{"compound": "BN", "space_group": "No. 216", "system": "C-for-B substitution next to a H interstitial, charge -1, spin 1/2, about Cs symmetry, nucleus: B with 4 N at 1.48 to 1.58 Å, 2.8 Å from the atom with the most spin, mean of 2 alike", "method": "r2SCAN on HSE06 geometries", "remark": "this charge is never the stable one", "¹¹B nuclear quadrupole coupling eQV_zz/h [MHz]": -0.91, "net unpaired spin inside the atomic Voronoi polyhedron [electrons]": 0.008}